[r2SCAN+U] Ni4OF6 (space group P-1): magnetic moment per atom = 0.0 μB per atom
[r2SCANh] Cu16MgGa6ZrB8S32 (space group P-4): magnetic moment per atom = 0.0 μB per atom
[r²SCAN] La4RuGaTe2 (space group R-3m): magnetic moment per atom = 0.0 μB per atom
[HSEsol] Ba8Bi8AtCl39 (space group P2): magnetic moment per atom = 0.0 μB per atom
[r²SCAN] KMg2PTe (space group C2/m): magnetic moment per atom = 0.0 μB per atom
[r2SCAN+rVV10] Hg4CdSe5 (space group I-4m2): magnetic moment per atom = 0.0 μB per atom
[r²SCAN] Ag18TcOI4F16 (space group P2/m) (remark: the magnetic order is undecided): magnetic moment per atom = 0.1 μB per atom
[r²SCAN] Bi3NbV2O12 (space group P-4): magnetic moment per atom = 0.0 μB per atom
[r²SCAN] ScZrN2 (space group I41/amd): magnetic moment per atom = 0.0 μB per atom
[r2SCAN+rVV10] Na2Zr2In2N (space group P-3m1): magnetic moment per atom = 0.0 μB per atom
[HSE06] Ba4Sn3O10 (space group I4/mmm): magnetic moment per atom = 0.0 μB per atom
[r²SCAN] InSnI3 (space group Pnma): magnetic moment per atom = 0.0 μB per atom